Calculated properties

formula & functional & remark & Mo–N bond length in the adsorbate [Å] \\
\hline
Mo(NH3)P(PF3)(ads) on β-Mo2N(001) (Mo/N-term.) & rev-vdW-DF2 & some starts fell apart, so it may be short-lived & 2.29 \\